Formula, System, Functional, Remark, "CTL (+1/-1) referenced to the valence band edge, cell volume changed hydrostatically by +1.5% [eV]", "(+1/-1) transition level above the valence band maximum under +2% biaxial (001) in-plane strain, for the lowest-energy orientation [eV]", "(+1/-1) charge transition level above the VBM at +1% strain under uniaxial stress along [110], most favorable defect orientation [eV]"
CdTe, "H_i-Va_Te pair, lowest-energy structure taken separately for each charge", HSE06 hybrid DFT, a charge isn't stable at this strain; not checked against measurements, 1.549, 1.436, 1.469